Task: estimate the transition-state theory on optB88-vdW//r²SCAN+rVV10 result for the reaction O-H* + SiH2I2 → O-SiH2I* + HI at a full inhibitor layer of (dimethylamino)trimethylsilane (bound by SiMe3(NMe2) + H* → SiC3H9* + C2H7N; 0.7 per nm²) on methylated a-SiO2 representing SiOCH, with surface densities of 2.8 nm⁻² for Si-CH3 and 1.4 nm⁻² for OH (1.45 nm² cell, gas at 10 Pa) (remark: not checked against measurements; one patch of a glass that a learned potential made; the slab may have a lower form; with estimated vibrations).
Answer: Arrhenius activation energy of the reaction from the adsorbed state (400 °C) 1.36 eV, log10 of the rate constant of the reaction from the adsorbed state in s⁻¹ (400 °C) 1.9, log10 of the reverse rate constant in s⁻¹ (400 °C) 3.5, log10 of the rate constant of desorption of the gaseous product in s⁻¹ (400 °C) 12.9 and log10 of the reaction probability per collision (400 °C) -10.7